Calculated properties

Cu4ScS4 (copper scandium sulfide) (I-42m, #121) was studied in r2SCAN meta-GGA, where its absorption cross section per particle volume (C_abs/V) for a small sphere immersed in water, 400 to 700 nm equals 2.4 μm²/μm³ and its absorption cross section per particle volume (C_abs/V) for a small sphere immersed in water, 700 to 1350 nm equals 6.5 μm²/μm³.